First-principles data

Mg2ZrI6 (P21/m) by HSE -> computed bandgap 0.48 eV
RaLu2O4 (Fd-3m) by r²SCAN+rVV10 -> magnetization M 0.00 Bohr magnetons per atom
BaAg2CdSb2 (P2_1/m) by r²SCAN+rVV10 -> V/N 26.8 Å³ per atom
CuCrO2 (R-3m) by r²SCAN+U -> E_AFM − E_FM at the same geometry -11.4 meV per magnetic atom, change in the magnetic energy difference (antiparallel minus parallel) per 1% volume increase 3.62 meV per magnetic atom, excess volume ΔV/V of the FM configuration over the antiparallel configuration 0.77 %, moment magnitude with parallel spin alignment relative to that with antiparallel alignment 1.01, absolute value of the change in E(↑↓) − E(↑↑) for a volume expansion of 1% 3.62 meV per magnetic atom, magnitude of ΔV/V needed to equalise the energies of the two magnetic phases 1.6 %